Computed values

BeZn3Se4 [P-43m] / DFT (r2SCAN) / electron density of states mass: 0.16 m_e / effective density of conduction states at 300 K: 1.7e+18 per cm³ / distance to the next conduction band: 0.78 eV / hole mass: 0.73 m_e / hole density of states mass: 2.4 m_e / effective density of valence states at 300 K: 9.5e+19 per cm³
GaBi3S6 [Cmc21] / r2SCAN+rVV10 / electron density of states mass: 0.74 m_e / effective density of conduction states at 300 K: 1.6e+19 per cm³ / distance to the next conduction band: 0.00 eV / hole mass: 1.8 m_e / hole density of states mass: 5.5 m_e / effective density of valence states at 300 K: 3.3e+20 per cm³
ordered Na2.5Li1.5TiS4 [C2/c] / DFT (r2SCAN) / electron density of states mass: 2.5 m_e / effective density of conduction states at 300 K: 9.8e+19 per cm³ / distance to the next conduction band: 0.04 eV / hole mass: 3.1 m_e / hole density of states mass: 3.3 m_e / effective density of valence states at 300 K: 1.5e+20 per cm³
MnFr2F6 [Fm-3m] / r2SCAN+U / electron density of states mass: 7.8 m_e / effective density of conduction states at 300 K: 5.5e+20 per cm³ / distance to the next conduction band of its spin: 0.02 eV / distance to the conduction bottom of the other spin: 0.67 eV / hole mass: 4.1 m_e / hole density of states mass: 4.9 m_e
C10H16N4O8P2 [P-1] / r2SCAN+rVV10 / electron density of states mass: 10 m_e / effective density of conduction states at 300 K: 8.1e+20 per cm³ / distance to the next conduction band: 0.06 eV / hole mass: 8.7 m_e / hole density of states mass: 11 m_e / effective density of valence states at 300 K: 8.6e+20 per cm³
Al2RbCsAs2O7 [Imm2] / DFT (r2SCAN) / electron density of states mass: 1.9 m_e / effective density of conduction states at 300 K: 6.7e+19 per cm³ / distance to the next conduction band: 0.93 eV / hole mass: 3.4 m_e / hole density of states mass: 8.0 m_e / effective density of valence states at 300 K: 5.7e+20 per cm³
GaLa3OS5 [Pnma] / DFT (r2SCAN) / electron density of states mass: 0.60 m_e / effective density of conduction states at 300 K: 1.2e+19 per cm³ / distance to the next conduction band: 0.00 eV / hole mass: 0.79 m_e / hole density of states mass: 0.96 m_e / effective density of valence states at 300 K: 2.4e+19 per cm³
Bi2NaCl7 [P-1] / r2SCAN+rVV10 / electron density of states mass: 1.2 m_e / effective density of conduction states at 300 K: 3.3e+19 per cm³ / distance to the next conduction band: 0.53 eV / hole mass: 3.1 m_e / hole density of states mass: 3.9 m_e / effective density of valence states at 300 K: 1.9e+20 per cm³
C2H6CdCl2N10 [P21/c] / r2SCAN+rVV10 / electron density of states mass: 7.4 m_e / effective density of conduction states at 300 K: 5.1e+20 per cm³ / distance to the next conduction band: 0.00 eV / hole mass: 16 m_e / hole density of states mass: 17 m_e / effective density of valence states at 300 K: 1.8e+21 per cm³
CuMnTe4O10 [P42/nbc] / r2SCAN+U / electron density of states mass: 9.5 m_e / effective density of conduction states at 300 K: 7.3e+20 per cm³ / distance to the next conduction band of its spin: 0.00 eV / hole mass: 11 m_e / hole density of states mass: 11 m_e / effective density of valence states at 300 K: 8.8e+20 per cm³
Ba4Se3S [Cmmm] / r2SCAN+rVV10 / electron density of states mass: 1.0 m_e / effective density of conduction states at 300 K: 2.5e+19 per cm³ / distance to the next conduction band: 0.00 eV / hole mass: 0.85 m_e / hole density of states mass: 2.0 m_e / effective density of valence states at 300 K: 7.1e+19 per cm³
RbAgI2 [Cmcm] / r2SCAN+rVV10 / electron density of states mass: 0.32 m_e / effective density of conduction states at 300 K: 4.4e+18 per cm³ / distance to the next conduction band: 1.27 eV / hole mass: 1.2 m_e / hole density of states mass: 3.5 m_e / effective density of valence states at 300 K: 1.7e+20 per cm³
MoAl6Cd4O16 [I-43m] / DFT (r2SCAN) / electron density of states mass: 0.52 m_e / effective density of conduction states at 300 K: 9.5e+18 per cm³ / distance to the next conduction band: 1.49 eV / hole mass: 7.6 m_e / hole density of states mass: 15 m_e / effective density of valence states at 300 K: 1.5e+21 per cm³
C14H13ClO4 [P-1] / r2SCAN+rVV10 / electron density of states mass: 10 m_e / effective density of conduction states at 300 K: 8.4e+20 per cm³ / distance to the next conduction band: 0.09 eV / hole mass: 9.7 m_e / hole density of states mass: 6.2 m_e / effective density of valence states at 300 K: 3.8e+20 per cm³
C6H8Cl4N4Pd [P21/c] / r2SCAN+rVV10 / electron density of states mass: 2.3 m_e / effective density of conduction states at 300 K: 8.7e+19 per cm³ / distance to the next conduction band: 0.47 eV / hole mass: 9.4 m_e / hole density of states mass: 9.9 m_e / effective density of valence states at 300 K: 7.8e+20 per cm³
orthorhombic W3Sc2O12 / DFT (r2SCAN) / electron density of states mass: 2.9 m_e / effective density of conduction states at 300 K: 1.3e+20 per cm³ / distance to the next conduction band: 0.00 eV / hole mass: 6.8 m_e / hole density of states mass: 6.4 m_e / effective density of valence states at 300 K: 4.1e+20 per cm³
Ti3La2O9 [P-1] / DFT (r2SCAN) / electron density of states mass: 4.9 m_e / effective density of conduction states at 300 K: 2.7e+20 per cm³ / distance to the next conduction band: 0.30 eV / hole mass: 4.4 m_e / hole density of states mass: 6.5 m_e / effective density of valence states at 300 K: 4.2e+20 per cm³
UYLi2F8 [I-4] / r2SCAN+U / electron density of states mass: 3.2 m_e / effective density of conduction states at 300 K: 1.4e+20 per cm³ / distance to the next conduction band of its spin: 0.00 eV / distance to the conduction bottom of the other spin: 0.17 eV / hole density of states mass: 45 m_e / effective density of valence states at 300 K: 7.5e+21 per cm³
α-PbO2-type GeO2 / DFT (r2SCAN) / electron density of states mass: 0.25 m_e / effective density of conduction states at 300 K: 3.1e+18 per cm³ / distance to the next conduction band: 3.84 eV / hole mass: 2.3 m_e / hole density of states mass: 4.8 m_e / effective density of valence states at 300 K: 2.7e+20 per cm³
ZnCaBr4 [Cmcm] / r2SCAN+rVV10 / electron density of states mass: 0.51 m_e / effective density of conduction states at 300 K: 9.1e+18 per cm³ / distance to the next conduction band: 0.64 eV / hole mass: 1.5 m_e / hole density of states mass: 3.2 m_e / effective density of valence states at 300 K: 1.4e+20 per cm³
RuCdLi2F8 [Cmmm] / DFT (r2SCAN) / electron density of states mass: 29 m_e / effective density of conduction states at 300 K: 4e+21 per cm³ / distance to the next conduction band of its spin: 0.09 eV / hole density of states mass: 27 m_e / effective density of valence states at 300 K: 3.5e+21 per cm³ / distance to the next valence band of its spin: 0.68 eV
ordered RaBr0.5Cl1.5 [P-4m2] / r2SCAN+rVV10 / electron density of states mass: 0.36 m_e / effective density of conduction states at 300 K: 5.5e+18 per cm³ / distance to the next conduction band: 0.49 eV / hole mass: 2.0 m_e / hole density of states mass: 13 m_e / effective density of valence states at 300 K: 1.2e+21 per cm³
NiPt(CN)6 [Fm-3m] / DFT (r2SCAN) / electron density of states mass: 16 m_e / effective density of conduction states at 300 K: 1.6e+21 per cm³ / distance to the next conduction band of its spin: 0.00 eV / hole mass: 35 m_e / hole density of states mass: 19 m_e / effective density of valence states at 300 K: 2.1e+21 per cm³
PtKH2Cl8 [P-1] / r2SCAN+rVV10 / electron density of states mass: 13 m_e / effective density of conduction states at 300 K: 1.2e+21 per cm³ / distance to the next conduction band of its spin: 1.60 eV / hole mass: 5.4 m_e / hole density of states mass: 7.1 m_e / effective density of valence states at 300 K: 4.7e+20 per cm³